DFT results

In₄Ni₄Ca₃ (No. 217); isotropic Eliashberg theory in PBEsol; superconducting temperature by isotropic Eliashberg theory: 0.0 K